Calculated properties

According to AMSET in r2SCAN with spin-orbit coupling, Ag2ZnSiTe4 [I-4, no. 82] (temperature: 300, carriers: electrons, doping: 19) has a mobility of electrons at 300 K by AMSET of 943 cm²/(V s), a Seebeck coefficient with 10¹⁹ electrons per cm³ at 300 K by AMSET of -122 μV/K and a peak power factor with electrons at 300 K by AMSET of 12.2 μW/(cm K²).

According to LDA against the same mixture relaxed again, Ba2Co(PO4)2 [P21/c] (compare: mixture) has an energy in LDA above the mixture of its competing phases of 56 meV per atom.

At the r2SCAN+U level, GdCuW2O8 [P-1, no. 2] (remark: the magnetic order is undecided) shows a net moment of 0.6 μB per atom.

At the HSE06 (on a learned potential's structures, which DFT didn't relax again where its forces were small, with any size correction from that potential's own relaxations, and in HSE06's lattice) level, CaTi(BO3)2 [R-3, no. 148] shows a migration barrier for interstitial Cu along the easiest path, by HSE06 of 0.122 eV.

At the r²SCAN level, Gd3BiO3 [C2/m, no. 12] shows a density of 8.81 g/cm³, an energy above competing phases of 8 meV/atom and a cohesive energy of 6.23 eV/atom.

According to r²SCAN, Ti2WRe [Fm-3m] has a shear modulus of 41 GPa and a Young's modulus of 115 GPa.

According to r2SCAN+U, a neutral oxygen vacancy defect (v(O)) in CuMn6(P3O10)(P2O7)2 [P2_1/m, no. 11] (O-rich) has a defect formation energy of 3.6 eV.

According to r²SCAN, Y15NiGe16O56 [Cm, no. 8] has a net moment of 0.0 μB per atom.

According to G0W0 with spin-orbit coupling, ordered Ga0.75Al0.25P [I-42m, no. 121] has a calculated band gap of 2.4 eV.

At the GGA-PBEsol level, YSc2Sb [Cmcm, no. 63] shows an energy of formation of -0.7 eV per atom.

According to the study of a defect (r2SCAN+rVV10, along one configuration coordinate), carbon-site gallium (Ga(C)) in dry ice (CO2) (remark: relaxed again to a volume 8% smaller than its try's) has a width of the defect's emission band at half its height, at 300 K of 0.90 eV and a defect's Huang-Rhys factor of 7.6.

According to r2SCAN+rVV10, the (001) facet of YZrSn [I4/mmm, no. 139] has a work function of 2.9 eV.